Calculated properties

optB88-vdW predicts that MoNbN (P4/nmm) has a formation energy of -1.05 eV atom⁻¹.
PET-OMat-S (machine-learned potential) gives AgAuSr (P6̄m2) a V/N of 26.7 Å3/atom.
PBEsol predicts that Ca2TiGeO6 (Fm-3m) has a Voigt-Reuss-Hill Poisson ratio ν_VRH of 0.250, a longitudinal wave velocity of the polycrystalline aggregate of 8.757 km/s, a polycrystalline transverse sound velocity of 5.058 km/s and an elastic-constant Debye temperature TD of 754.8 K.
r²SCAN+rVV10 predicts that Sn₂As₂Te₅ (P3̄m1) (biaxially strained by -2% in the (0001) plane) has a calculated electronic band gap of 0.16 eV.
r²SCAN gives AgBC4P3N (R3m) a highest Gamma-point phonon wavenumber of the calculated cell of 2302 cm⁻¹.
PBEsol predicts that Cd₂La₃ (I4/mmm) has a min. optical phonon freq. at Γ (imag. as negative) of 42.40 cm⁻¹.
PET-MAD-S 1.6 (machine-learned potential) gives Mo₃Ti₃Ge₂Si (P6̄2m) (+2% uniaxial strain parallel to [0001]) a min. optical phonon freq. at Γ (imag. as negative) of 111.2 cm⁻¹.
PBEsol gives LaNi2Si2 (I4/mmm) (on the lattice of ScNi2Si2) a calculated electronic band gap of 0.00 eV.
PET-OMat-S (machine-learned potential) predicts that BaC₂N₂Se₂ (C2/c) has a B0 of 19 GPa.
PBEsol gives Ba4SbICl4 (Cm) (+1% uniaxial strain along [010]) (remark: without LO-TO splitting) an ω_max(Γ) of 187 cm⁻¹.
LAK gives In₂CuPd₃ (P4/mmm) a formation energy of -0.41 eV atom⁻¹.
PBEsol predicts that MoZrHf₂Si₂ (Fmm2) (remark: without LO-TO splitting) has an ω_max(Γ) of 394 cm⁻¹.
MACE-MPA-0 (machine-learned potential) gives Mn₂ZrO₆ (P3̄1m) (at 5 gigapascals) (remark: not the ground state; without LO-TO splitting) an ω_max(Γ) of 706 cm⁻¹.
HSE06 predicts that Cd₂Mg₂CsAs₃ (Pmmm) (in the CsMg₂Zn₂As₃ lattice) has a calculated electronic band gap of 1.13 eV.
vdW-DF3-opt2 gives HfNb3S6Te2 (P3m1) a V/N of 21.6 Å3/atom.
PBEsol predicts that AlTlZnSe₃Te (P1) (biaxially strained by -0.5% in the (001) plane) has an E(ε) − E(0) of 0.257 meV/atom and a mean biaxial stress (tension positive) of -0.308 GPa.
PET-OMat-S (machine-learned potential) gives Cu₂LaSrAs₂ (P3̄m1) a min. optical phonon freq. at Γ (imag. as negative) of 86.23 cm⁻¹.
PBEsol gives Sc₃CPb (Pm3̄m) a V/N of 18.3 Å3/atom.
PBEsol predicts that Hg₂MgSeTe₂ (P3m1) has a B0 of 42 GPa.
LDA predicts that TiMg₂GeSe₆ (R3) has an average DOS within approximately ±0.2 eV of the Fermi level of 0.158 states/eV per atom.
LAK gives MoGe₂ (P6₂22) a calculated electronic band gap of 0.15 eV. Experiment gives MoGe2 (phase not stated) a band gap of 0 eV (metallic, no gap).
LDA predicts that SnPd₃Mg₂ (P3̄m1) has an average DOS within approximately ±0.2 eV of the Fermi level of 0.353 states/eV per atom.
PET-OMat-S (machine-learned potential) predicts that Y₄AsN₃ (Pm3̄m) has a polycrystalline shear modulus in the Voigt-Reuss-Hill approximation of 85.34 GPa, a polycrystalline Young's modulus (Hill) of 208.9 GPa, a highest Gamma-point phonon wavenumber of the calculated cell of 340.6 cm⁻¹, a Voigt-Reuss-Hill Poisson ratio ν_VRH of 0.224, a longitudinal wave velocity of the polycrystalline aggregate of 6.545 km/s and a polycrystalline transverse sound velocity of 3.904 km/s.
HSE06 gives InLiTe₂ (P3̄m1) (-0.75% uniaxial strain parallel to [112̄0]) a min. optical phonon freq. at Γ (imag. as negative) of 82.84 cm⁻¹.